DFT results

C6H16N2S4W (P-1) by r2SCAN+rVV10 → electron effective mass m* 2.30 m0
Y4N2S3 (Pnnm) by DFT-r2SCAN → electron effective mass m* 1.00 m0
C22H16Cl2N6O4 (P-1) by r2SCAN+rVV10 → electron effective mass m* 20.00 m0
Tl4Ce3YS8 (R-3m) by r2SCAN+rVV10 → electron effective mass m* 5.60 m0
K2CaMgF6 (P4/mmm) by DFT-r2SCAN → electron effective mass m* 0.55 m0
Ba2SrTeO6 (Fm-3m) by DFT-r2SCAN → electron effective mass m* 0.45 m0
NaNdP4O12 (P21/c) by DFT-r2SCAN → electron effective mass m* 0.68 m0
Rb4Ce3PuS8 (R-3m) by r2SCAN+rVV10 → electron effective mass m* 19.00 m0
CdFe2I2Br6 (P-3) by r2SCAN+U+rVV10 → electron effective mass m* 25.00 m0
vacancy-ordered double perovskite rubidium hexabromoplatinate by r2SCAN+rVV10 → electron effective mass m* 0.49 m0
Na3Tl2AcO6 (C2/m) by DFT-r2SCAN → electron effective mass m* 0.31 m0
C4H4ClN3 (P21/c) by r2SCAN+rVV10 → electron effective mass m* 4.60 m0
KLuP2S6 (P-1) by DFT-r2SCAN → electron effective mass m* 1.60 m0
BaAu2F12 (P-43m) by DFT-r2SCAN → electron effective mass m* 6.10 m0
olivine iron silicon sulfide by DFT-r2SCAN → electron effective mass m* 1.50 m0
TlNb2PS10 (Pc) by r2SCAN+rVV10 → electron effective mass m* 2.10 m0